First-principles data

Pt₂Ni₂Cu₂Al₉ (space group P3m1, #156), neutral interstitial Ni, supercell size: 45 atoms; r²SCAN; greatest distance moved by any host atom: 0.106 Å
RhAl₆Ge₂ (space group P6̄2m, #189); PET-OMat-S (machine-learned potential) (remark: without LO-TO splitting); highest phonon wavenumber at q = 0 (without LO–TO splitting): 322 cm⁻¹